## NiSi<sub>3</sub>Sr in I4mm
r2SCAN meta-GGA results
phonon-limited resistivity at 300 K: 19.9 μΩ cm

## B<sub>2</sub>BiHf<sub>2</sub> in P-6m2
DFT (PBEsol) results
phonon-limited resistivity at 300 K: 18.2 μΩ cm

## KZn₂As₂ in I4/mmm
DFT (PBEsol) results
phonon-limited resistivity at 300 K: 36.5 μΩ cm

## LaRhSi in P2<sub>1</sub>3
DFT (PBEsol) results
phonon-limited resistivity at 300 K: 87.4 μΩ cm

## Li4IrPt3 in P-6m2
DFT (PBEsol) results
phonon-limited resistivity at 300 K: 6.0 μΩ cm

## B2 MgAg in Pm-3m
DFT (PBEsol) results
phonon-limited resistivity at 300 K: 3.7 μΩ cm
observed: resistivity 4.873 μΩ cm

## AuBaLiSr in Pmmn
DFT (PBEsol) results
phonon-limited resistivity at 300 K: 47.8 μΩ cm

## PTi in P6<sub>3</sub>/mmc
r2SCAN meta-GGA results
phonon-limited resistivity at 300 K: 27.6 μΩ cm

## AlB2-type B<sub>2</sub>Y in P6/mmm
DFT (PBEsol) results
phonon-limited resistivity at 300 K: 12.8 μΩ cm
observed: resistivity 39 μΩ cm (298 K)

## Ba<sub>2</sub>Pd in R-3m
r2SCAN meta-GGA results
phonon-limited resistivity at 300 K: 26.6 μΩ cm

## Al<sub>2</sub>Mg<sub>2</sub>Rh<sub>3</sub> in I4/mmm
DFT (PBEsol) results
phonon-limited resistivity at 300 K: 3.3 μΩ cm

## YGaAl in P-6m2
r2SCAN meta-GGA results
phonon-limited resistivity at 300 K: 21.5 μΩ cm

## SrAg2 in Imma
DFT (PBEsol) results
phonon-limited resistivity at 300 K: 9.4 μΩ cm

## GeMoSi in I4mm
r2SCAN meta-GGA results
phonon-limited resistivity at 300 K: 18.5 μΩ cm

## I<sub>2</sub>PZr<sub>2</sub> in P-3m1
DFT (PBEsol) results
phonon-limited resistivity at 300 K: 35.3 μΩ cm

## Ir<sub>2</sub>MgZr in Fm-3m
DFT (PBEsol) results
phonon-limited resistivity at 300 K: 7.4 μΩ cm

## Ca4PdCd3 in Im-3m
r2SCAN meta-GGA results
phonon-limited resistivity at 300 K: 14.9 μΩ cm

## CsCl-type CaPd
DFT (PBEsol) results
phonon-limited resistivity at 300 K: 7.7 μΩ cm

## LiMg<sub>2</sub>Tl in Fm-3m
r2SCAN meta-GGA results
phonon-limited resistivity at 300 K: 29.3 μΩ cm

## Be<sub>2</sub>CuIr in P4/mmm
r2SCAN meta-GGA results
phonon-limited resistivity at 300 K: 6.8 μΩ cm

## C<sub>2</sub>Nb<sub>2</sub>PSc in P6<sub>3</sub>/mmc
r2SCAN meta-GGA results
phonon-limited resistivity at 300 K: 27.8 μΩ cm

## Cu3Al in P63/mmc
r2SCAN meta-GGA results
phonon-limited resistivity at 300 K: 4.2 μΩ cm

## ordered Rb<sub>0.5</sub>K<sub>0.5</sub>Cu<sub>2</sub>Si in P-6m2
DFT (PBEsol) results
phonon-limited resistivity at 300 K: 19.0 μΩ cm

## AcGe<sub>2</sub>Ru<sub>2</sub> in I4/mmm
DFT (PBEsol) results
phonon-limited resistivity at 300 K: 16.4 μΩ cm